Compound; Case; Method; Remark; Result
amorphous SiO2 with 4.1 OH/nm²; reaction OH* + EtOH → OEt* + H2O (EtOH = ethanol), simulation cell cross-section 1.45 nm²; ωB97M-V//r2SCAN+rVV10; "not checked against measurements; one patch of a glass that a learned potential made; the slab has a lower form"; ΔE, separated reactants → separated products -0.19 eV
bare W(110); "reaction MoF6 → MoF5* + F* at a full inhibitor layer of pyridine (bound by pyridine → C5H4N* + ½ H2; 4.7 per nm²), 1.48 nm² cell"; rev-vdW-DF2//r2SCAN+rVV10; "not checked against measurements; other bonds change too; the inhibitors move aside, over an unknown barrier"; reaction energy to the adsorbed products, relative to the separated reactants -0.61 eV
conversion of adsorbed CH3C(O)CHCCHC and adsorbed oxygen into adsorbed CH2C(O)CHCCHC and adsorbed OH on Ir(111); -; r2SCAN+rVV10//rev-vdW-DF2; not checked against measurements; reaction energy with each species adsorbed separately -0.01 eV
amorphous SiN:H containing 20 at.% hydrogen (modeled as Si44N62H26); reaction Si-N + HF → Si-F + H-N of one molecule with one Si-N bond, arithmetic mean across 3 typical bonds; PBE0-D3(BJ) on r2SCAN+rVV10 geometries; "the same calculation in r2SCAN+rVV10 missed its lab check on reaction energies; the glass is a bond-switching model; many such bonds gave no path; at some sites the attacked bond doesn't fully break"; ΔrE relative to the infinitely separated molecule and glass, negative if exoergic 0.44 eV
the reaction CH3CH2CH2* → CH3CHCH2* + H* on Mo(111); -; optB88-vdW//rev-vdW-DF2; not checked against measurements; reaction energy with each species adsorbed separately -0.36 eV
reaction MoCp(NH)* → Mo(NH)* + (Cp)* on Mo/N-terminated β-Mo2N(001); -; rev-vdW-DF2; "this method puts whole depositions too far uphill; the program warned about an electronic state"; reaction energy with each species adsorbed separately 1.22 eV
CHCHCHCCHC* dissociation to CCHCHCCHC* + H* at the (111) surface of rhodium; -; r2SCAN+rVV10//rev-vdW-DF2; "not checked against measurements; the slab's lower magnetic state isn't used"; reaction energy with each species adsorbed separately -0.34 eV
clean Si(001)-2x1; reaction H2Se(g) → SeH* + H* (dissociative adsorption) at neighbouring atoms of two dimers in one row (bare Si and bare Si), periodic surface cell, 2.36 nm²; HSE06-D3(BJ)//r2SCAN+rVV10; "not checked against measurements; a state with two lone dangling bonds may have a lower, spin-polarized form"; reaction energy from separated reactants to product -2.61 eV
bare Ru(0001) slab; "reaction HfI4 → HfI3* + I* at a full inhibitor layer of acetylacetone (enol) (bound by Hacac → C5H7O2* + ½ H2; 2.5 per nm²), simulation cell cross-section 1.57 nm²"; rev-vdW-DF2//r2SCAN+rVV10; "not checked against measurements; other bonds change too; the inhibitors move aside, over an unknown barrier"; reaction energy to the adsorbed products, relative to the separated reactants -2.03 eV
otherwise H-covered 4H-SiC(000-1) with bilayer steps; reaction Si2H6(g) → SiH3* + SiH3* (dissociative adsorption) at two neighbouring atoms of a step's edge (bare Si and bare Si), 2.62 nm² cell; HSE06-D3(BJ)//r2SCAN+rVV10; "not checked against measurements; a structure isn't fully relaxed; its electronic state is in doubt"; reaction energy from separated reactants to product -3.16 eV
Ti(NH)Br4* → TiBr4* + NH* on N/Ti-terminated TiN(100); -; RPBE//rev-vdW-DF2; this method puts whole depositions too far uphill; reaction energy with each species adsorbed separately 0.33 eV
Cu2O(100) surface bearing 5.6 bridging OH groups per nm², representing the native oxide of copper; "reaction HfCpCl3 → Hf(C5H5)Cl2* + Cl* (with one of the surface's OH pulled off it and onto the Hf, so that the unit has no bond to the surface; HfCpCl3 = trichloro(cyclopentadienyl)hafnium), simulation cell cross-section 1.43 nm²"; HSE06-D3(BJ)//r2SCAN+rVV10; "not checked against measurements; a product has no bond to the surface, and might desorb"; reaction energy to the adsorbed products, relative to the separated reactants -1.58 eV
the reaction MoOBr3* → MoOBr2* + Br* on Si-terminated hexagonal MoSi2(10-11); -; RPBE//rev-vdW-DF2; "this method puts whole depositions too far uphill; the surface itself rearranges"; reaction energy with each species adsorbed separately -0.88 eV
elementary reaction NH3* + Br* → NH2* + HBr* on ε-TaN(10-11) with N termination; -; r2SCAN+rVV10//rev-vdW-DF2; not checked against measurements; reaction energy with each species adsorbed separately 1.63 eV
SiBCN (amorphous, 8 at% H, model formula Si28B24N54C8H10); reaction Si-C + NH3 → Si-NH2 + H-C of one molecule with one Si-C bond, at one 1.77 Å bond picked for a low transition state and for a low product, with the attacked Si bonded to 2 N and 1 C, and the leaving C to 1 B and 2 Si at angles of 110° and 117° to the bond; r2SCAN+rVV10; "this method missed its lab check on reaction energies; the glass is a bond-switching model; other bonds change too; this glass's gap and easiest reactions may be those of defects; the attacked bond doesn't fully break"; ΔrE relative to the infinitely separated molecule and glass, negative if exoergic -2.55 eV
P2* → 2 P* on Ni/Si-terminated NiSi(111); -; r2SCAN+rVV10//rev-vdW-DF2; not checked against measurements; reaction energy with each species adsorbed separately -0.76 eV
amorphous HfO2 with 6.7 OH/nm²; "reaction O-H* + MoO2Cl2 → O-MoO2Cl* + HCl at a full inhibitor layer of 3-hexyne (bound by hexyne + H* → C6H11*; 2.5 per nm²), simulation cell cross-section 1.19 nm²"; r2SCAN+rVV10; "not checked against measurements; one patch of a glass that a learned potential made"; ΔE, separated reactants → separated products 0.38 eV
elementary step SiICH3* → SiCH3* + I* on the Si-terminated (210) surface of TiSi (cell with b < c < a); -; r2SCAN+rVV10//rev-vdW-DF2; not checked against measurements; reaction energy with each species adsorbed separately 0.20 eV
CH3CHCH* dissociation to CH3CCH* + H* on Ni-terminated δ-Ni2Si(100) (cell axes ordered b < a < c); -; rev-vdW-DF2; not checked against measurements; reaction energy with each species adsorbed separately 0.39 eV
amorphous Si3N4, surface groups: 4.3 NH2/nm² + 4.3 NH/nm²; "reaction N-H* + Hf(MeCp)2Me(OMe) → N-Hf(MeCp)2Me* + MeOH (Hf(MeCp)2Me(OMe) = methoxo(methyl)bis(methylcyclopentadienyl)hafnium) at a full inhibitor layer of acetylacetone (enol) (bound by Hacac + NH2* → C5H7O2* + NH3; 3.4 per nm²), less one molecule per cell,, simulation cell cross-section 1.16 nm²"; HSE06-D3(BJ)//r2SCAN+rVV10; "not checked against measurements; a spectator ligand has slipped on or left its metal; its edge-sharing tetrahedra may be unusually reactive; one patch of a glass that a learned potential made; the slab has a lower form"; reaction energy to the adsorbed products, relative to the separated reactants 2.39 eV
HfNBr* → HfN* + Br* on the Hf/N-terminated HfN(100) surface; -; r2SCAN+rVV10//rev-vdW-DF2; "this method puts whole depositions too far uphill; the program warned about an electronic state"; reaction energy with each species adsorbed separately 0.40 eV
Ta(CH3NCH2)* → Ta* + CH3NCH2* on the Al-terminated (110) surface of Al3Ta; -; RPBE//rev-vdW-DF2; this method puts whole depositions too far uphill; reaction energy with each species adsorbed separately 1.18 eV
AlH(CH3)2Cl_ad → Al(CH3)2Cl_ad + H_ad on Al-terminated γ-TiAl (110); -; rev-vdW-DF2; "this method puts whole depositions too far uphill; a bond is so stretched that an adsorbate may be little more than its pieces"; reaction energy with each species adsorbed separately -0.48 eV
cyclo[C(O)CCHCHCHCHCHCH]* + O* → cyclo[C(O)CCCHCHCHCHCH]* + OH* on Cu(111); -; RPBE//rev-vdW-DF2; not checked against measurements; reaction energy with each species adsorbed separately 0.02 eV
reaction Al(C2H5)(EtCp)* → Al(C2H5)* + (EtCp)* on Al-terminated RuAl(100); -; r2SCAN+rVV10//rev-vdW-DF2; this method puts whole depositions too far uphill; reaction energy with each species adsorbed separately 0.50 eV
amorphous Ta2O5 with 4.7 OH/nm²; "reaction Ru(tmm)(CO)3 → Ru(tmm)(CO)2* + CO (Ru(tmm)(CO)3 = tricarbonyl(trimethylenemethane)ruthenium) at a full inhibitor layer of acetylacetone (enol) (bound by Hacac + OH* → C5H7O2* + H2O; 3.1 per nm²), simulation cell cross-section 1.27 nm²"; rev-vdW-DF2//r2SCAN+rVV10; "not checked against measurements; one patch of a glass that a learned potential made; the slab has a lower form"; "reaction energy to the adsorbed products, relative to the separated reactants 0.95 eV; ΔE, separated reactants → separated products 1.01 eV"
Cl-terminated Si0.5Ge0.5(100)-(2×1) with one Cl per dimer atom; "etch step (*Ge)SiCl3 + *Ge-Cl → *Ge-*Ge + SiCl4(g), where the two that stay were already bonded before the step (SiCl4 leaving, with a neighbour's Cl; once the site has reacted with 2 HCl), at the Si atom initially coordinated to three Cl at 2.03, 2.03 and 2.04 Å and one Ge at 2.43 Å, breaking the 2.43 Å bond, 1.22 nm² supercell"; HSE06-D3(BJ)//r2SCAN+rVV10 with a ωB97M-V cluster correction; "not checked against measurements; includes the strain of a crowded layer; may include the relief of strain in an etched pit; one random arrangement of the alloy"; reaction energy (to the adsorbed products, before desorption) 0.25 eV
the reaction CH3C(N)NCH(CH2)CH2* → CH3C(N)NCH(CH)CH2* + H* on Al/Co-terminated CoAl(110); -; RPBE//rev-vdW-DF2; not checked against measurements; reaction energy with each species adsorbed separately -0.09 eV
fluorinated α-Al2O3(0001) with 15.3 F/nm²; ligand transfer F* + SiCl3(CH3) → Cl* + SiFCl2(CH3), which hands Cl to a top Al atom (originally bonded to 3 O and 3 F), 1.37 nm^2 surface supercell; rev-vdW-DF2//r2SCAN+rVV10; "not checked against measurements; a surface atom is also pulled from its site"; reaction energy from the separated reactants to the adsorbed products, before desorption 1.52 eV
CH3CH* → CH3* + CH* on Al/Ir-terminated IrAl(110); -; optB88-vdW//rev-vdW-DF2; not checked against measurements; reaction energy with each species adsorbed separately 0.37 eV
Rh(C2H4)2* → Rh(C2H4)* + C2H4* step on Si-terminated RhSi(011), MnP prototype, with b < a < c; -; r2SCAN+rVV10//rev-vdW-DF2; this method puts whole depositions too far uphill; reaction energy with each species adsorbed separately 0.05 eV
the reaction CH3C(CH3)N* → CH3C(CH2)N* + H* on Si-terminated NiSi2(111); -; optB88-vdW//rev-vdW-DF2; not checked against measurements; reaction energy with each species adsorbed separately 0.00 eV